| Compound | System | Theory | Remark | Result |
|---|---|---|---|---|
| elementary step CH$_3$C(C)C(CH$_2$)(CH$_3$)O* + * → CH$_3$C(C)C(CH)(CH$_3$)O* + H* on Ru(0001) | - | RPBE//rev-vdW-DF2 | not checked against measurements | ΔE$_r$ (each adsorbed species calculated separately) -0.05 eV |
| a-SiO$_2$ with Si-CH$_3$ species at an areal density of 4.1 nm⁻² | etch step (*O)3Si(CH3) + HF(g) + H2O(g) → (*O)3SiF + CH4(g) + H2O(g) (HF replacing CH3, with H2O as the proton's relay), Si site with initial Si-O bond lengths of 1.61, 1.64 and 1.66 Å and Si-C of 1.84 Å, cleavage of the 1.84 Å bond, 1.45 nm² surface cell | RPBE//r²SCAN+rVV10 | not checked against measurements; may include the release of crowding strain; one patch of a glass that a learned potential made; one site of one small amorphous model | energy of reaction for infinitely separated reactants and products -1.69 eV; ΔE$_{rxn}$ from isolated reactants to adsorbed products (before desorption) -1.60 eV; energy to remove the two co-adsorbed product molecules to the gas phase -0.08 eV |
| the reaction Al(CH3)2* + MoO2Cl2* → Al(CH3)2Cl* + MoO2Cl* on Mo(110) | - | rev-vdW-DF2 | this method puts whole depositions too far uphill | ΔE$_r$ (each adsorbed species calculated separately) 0.05 eV |